DFT results

With r2SCAN, we obtain for BaAgGa11 (C2/m, monoclinic) an atomic volume of 19.9 Å³ per atom.
With r2SCAN, we obtain for Ba2PtZn3 (Fmmm, orthorhombic) an atomic volume of 27.0 Å³ per atom.
Calculations on ZnGaAl (I4mm) with r2SCAN yield an atomic volume of 15.9 Å³ per atom.
With r2SCAN, we obtain for TaNb6 (I4/mmm, tetragonal) an atomic volume of 18.0 Å³ per atom.